| crystal | space group | system | theory | average volume per atom [Å³ per atom] |
|---|---|---|---|---|
| Mn3Fe2Ni2 | Imm2, no. 44 | under 15 GPa pressure | MACE-MPA-0 (machine-learned potential) | 10.3 |